Computed values

Task: estimate the LAK on r2SCAN geometries result for an O atom (bonded to 1 In, 1 Ga and 1 Zn; to 2 In, 1 Ga and 1 Zn without the defect; 2.63 Å from the defect) at an O vacancy (charge +2; the missing O was bonded to 1 In, 1 Ga and 2 Zn; nearest metals In at 2.4 Å, Zn at 2.4 Å, Ga at 2.6 Å, Zn at 3.0 Å and Zn at 3.2 Å) in amorphous InGaZnO4 (cooled at 270 K/ps) (remark: such values missed their lab check; a learned potential made the glass).
Answer: quadrupole coupling C_Q of ¹⁷O 4.40 MHz